Simulation summary

We ran r2SCAN+rVV10 on the (10-11) face of rhombohedral Mo3N2 (R-3m, No. 166) (7.3 Å thick layer) and found that its average DOS within approximately ±0.2 eV of the Fermi level is 0.504 states/eV per atom.

When the (11-20) face of rhombohedral La4AuAg2Ga (R-3m, No. 166) (7.9 Å thick layer) is calculated with DFT (LDA), the average DOS within approximately ±0.2 eV of the Fermi level is 1.088 states/eV per atom.

When a slab model of the (10-10) surface of FeCo4Pt (ca. 10 Å thick) is calculated with hybrid DFT (HSE06), the average DOS within approximately ±0.2 eV of the Fermi level is 0.307 states/eV per atom, the DOS spin polarization near E_F is -31.26 % and the maximum local spin moment is 3.354 μ_B.

We ran DFT (r2SCAN) on the (101) surface of Ta2WSi2 (P4/mbm) (12.4 Å film) and found that its average DOS within approximately ±0.2 eV of the Fermi level is 0.515 states/eV per atom.

When the (11-20) surface of BaSrAu4 (P6/mmm) (4.8 Å film) is calculated with DFT (r2SCAN), the average DOS within approximately ±0.2 eV of the Fermi level is 0.260 states/eV per atom.

When the (110) face of orthorhombic MnFe2Co (Pmm2, No. 25) (7.9 Å thick layer) is calculated with hybrid DFT (HSE06), the average DOS within approximately ±0.2 eV of the Fermi level is 0.208 states/eV per atom, the DOS spin polarization near E_F is 4.91 % and the maximum local spin moment is 4.124 μ_B.

When the (001) face of monoclinic Sc5S2 (C2/c, No. 15) (12.4 Å thick layer) is calculated with DFT (r2SCAN), the average DOS within approximately ±0.2 eV of the Fermi level is 1.091 states/eV per atom.

We ran DFT (r2SCAN) on the (110) face of cubic MgPd2Cu (Fm-3m, No. 225) (10.7 Å thick layer) (remark: doubtful) and found that its average DOS within approximately ±0.2 eV of the Fermi level is 0.251 states/eV per atom.

When the (010) face of orthorhombic Ti6O (Cmmm, No. 65) (8.1 Å thick layer) is calculated with DFT (PBEsol), the average DOS within approximately ±0.2 eV of the Fermi level is 1.438 states/eV per atom.

We ran r2SCAN+rVV10 on the (100) face of orthorhombic TiAl2 (Pmmn, No. 59) (6.2 Å thick layer) and found that its average DOS within approximately ±0.2 eV of the Fermi level is 0.736 states/eV per atom.

When the (0001) face of trigonal Sc2Ni6Si (P-3m1, No. 164) (21.2 Å thick layer) is calculated with DFT (LDA), the average DOS within approximately ±0.2 eV of the Fermi level is 0.511 states/eV per atom.

When the (10-10) face of hexagonal CrRh5 (P-62m, No. 189) (12.0 Å thick layer) is calculated with DFT (PBEsol), the average DOS within approximately ±0.2 eV of the Fermi level is 1.461 states/eV per atom.

We ran DFT (LDA) on the (100) surface of YAu3Ga2 (C2/m) (15.2 Å film) (remark: doubtful) and found that its average DOS within approximately ±0.2 eV of the Fermi level is 0.393 states/eV per atom.

We ran DFT (PBEsol) on tetragonal Nb4Ru5Zn (P4/mmm, No. 123) and found that its average DOS within approximately ±0.2 eV of the Fermi level is 0.985 states/eV per atom.

We ran r2SCAN+rVV10 on the (100) face of orthorhombic Ge2Si2C (Imm2, No. 44) (7.1 Å thick layer) (remark: doubtful: the cells may differ in a second way, such as a distortion that only some of them made, so their differences needn't come from the stated change) and found that its average DOS within approximately ±0.2 eV of the Fermi level is 0.220 states/eV per atom.

When the (11-20) face of rhombohedral Mg2YCu2Ge2 (R-3m, No. 166) (6.3 Å thick layer) is calculated with DFT (PBEsol) (remark: doubtful: the cells may differ in a second way, such as a distortion that only some of them made, so their differences needn't come from the stated change), the average DOS within approximately ±0.2 eV of the Fermi level is 0.488 states/eV per atom.

We ran DFT (r2SCAN) on the (100) face of β-molybdenum digermanide (I4/mmm, No. 139) (4.9 Å thick layer) and found that its average DOS within approximately ±0.2 eV of the Fermi level is 0.508 states/eV per atom.

When the (110) surface of YTi2Co3 (P4/mmm) (8.4 Å film) is calculated with DFT (PBEsol), the average DOS within approximately ±0.2 eV of the Fermi level is 0.891 states/eV per atom.

When the (100) face of tetragonal Ti2WGe2 (P4/mbm, No. 127) (13.2 Å thick layer) is calculated with hybrid DFT (HSE06), the average DOS within approximately ±0.2 eV of the Fermi level is 0.426 states/eV per atom.

When a slab model of the (110) surface of Ca4Al2N (roughly 8 angstroms thick, using the ordered phase's crystallographic axes) is calculated with DFT (r2SCAN), the average DOS within approximately ±0.2 eV of the Fermi level is 0.401 states/eV per atom.

When ScGeSe (P4/nmm) is calculated with r2SCAN+rVV10, the average DOS within approximately ±0.2 eV of the Fermi level is 0.345 states/eV per atom.

We ran DFT (PBEsol) on the (11-20) face of rhombohedral CoNi2Cu (R-3m, No. 166) (6.2 Å thick layer) and found that its average DOS within approximately ±0.2 eV of the Fermi level is 1.106 states/eV per atom, its DOS spin polarization near E_F is -67.25 % and its maximum local spin moment is 1.929 μ_B.

When orthorhombic TiNbNi (Ima2, No. 46) is calculated with r2SCAN+rVV10, the average DOS within approximately ±0.2 eV of the Fermi level is 1.012 states/eV per atom.

When tetragonal Hf2IrCo2 (P4/mbm, No. 127) is calculated with DFT (PBEsol), the average DOS within approximately ±0.2 eV of the Fermi level is 0.841 states/eV per atom.